Mg2Al3TiS8 (R-3m); r2SCAN; conduction-band density-of-states effective mass: 2.6 m_e; electron effective density of states (Nc) at 300 K: 1e+20 per cm³; splitting between the lowest CB and the next like-spin CB: 0.05 eV; effective mass of a hole (m*h): 19 m_e; density of states effective mass of holes: 11 m_e; VB effective density of states at 300 K: 8.6e+20 per cm³
Sr2ZrTiO6 (P4mm); r2SCAN; conduction-band density-of-states effective mass: 1.8 m_e; electron effective density of states (Nc) at 300 K: 6.3e+19 per cm³; energy difference between the first and second conduction bands: 0.83 eV; effective mass of a hole (m*h): 1.8 m_e; density of states effective mass of holes: 3.6 m_e; VB effective density of states at 300 K: 1.7e+20 per cm³
CaIn2O4 (Fd-3m); r2SCAN; conduction-band density-of-states effective mass: 0.32 m_e; electron effective density of states (Nc) at 300 K: 4.5e+18 per cm³; energy difference between the first and second conduction bands: 3.43 eV; effective mass of a hole (m*h): 3.3 m_e; density of states effective mass of holes: 9.4 m_e; VB effective density of states at 300 K: 7.3e+20 per cm³
ZnH2SBr2 (Cmc2_1); r²SCAN+rVV10; conduction-band density-of-states effective mass: 0.62 m_e; electron effective density of states (Nc) at 300 K: 1.2e+19 per cm³; energy difference between the first and second conduction bands: 1.39 eV; effective mass of a hole (m*h): 1.8 m_e; density of states effective mass of holes: 6.1 m_e; VB effective density of states at 300 K: 3.7e+20 per cm³